First-principles data

hexagonal Ni₆Si₂Ge (P-6) was studied in DFT-r2SCAN, where its calculated band gap equals 0.00 eV.
Within DFT (LDA), TiWSi4 (F222) is found to have a density of states within about 0.2 eV of the Fermi level of 0.332 states/eV per atom.
cubic diamond (carbon) (-3% biaxial strain in the (001) plane, other dimensions held) was studied in DFT-r2SCAN, where its hole mass (harmonic mean over directions) equals 0.305 m_e. In the lab, unstrained C (diamond, Fd-3m) shows a hole mass of 1.1 m_e (300 K).
Within DFT-PBEsol, trigonal PbSi₇C₈ (P3m1) is found to have a density of 4.634 g/cm³, a mean distance to the nearest neighbour of 1.899 Å, a lattice constant a of 3.152 Å, a lattice constant c of 20.82 Å and a mean distance from the Pb site to its 4 nearest neighbours of 2.157 Å.
Within PBEsol0, tetragonal Ba₂SnTiO₆ (P4/mmm) (+1% uniaxial strain along [100]) is found to have a calculated smallest direct gap of 4.202 eV.
trigonal MnB₂O₄F (P3₂) was studied in PBE+U, where its largest spin moment on one atom equals 3.920 μB.
orthorhombic HfZrTiN₃ (Imm2) (+1.6% biaxial strain in the (001) plane) was studied in DFT (LDA), where its density of states within about 0.2 eV of the Fermi level equals 0.400 states/eV per atom.
Within PBEsol+D3(BJ), chalcopyrite copper gallium telluride (I-42d) is found to have a calculated smallest direct gap of 0.516 eV. As measured, it has a band gap of 1.18 eV (chalcopyrite).
trigonal ordered Sc₀.₅Ga₀.₅N (P3m1) (+3% biaxial strain in the (11-20) plane) was studied in GLLB-SC (remark: doubtful), where its hole mass (harmonic mean over directions) equals 0.965 m_e.
Within r²SCAN+rVV10, monoclinic ordered Sn₀.₂₅Ge₀.₁₂₅Si₀.₆₂₅ (Pm) (+4.5% biaxial strain in the (100) plane) is found to have a calculated band gap of 0.00 eV.
Within r²SCAN+D3(BJ)-ATM, rhombohedral ordered Zn₀.₅Cd₀.₅CO₃ (R-3) (remark: without LO-TO splitting) is found to have a highest zone-center phonon frequency of 1413 cm-1.
Within DFT-r2SCAN, trigonal Ti₃V₃C₄Si₂ (P3m1) (remark: doubtful: it includes the strain energy of another functional's geometry) is found to have a formation energy of -0.77 eV/atom.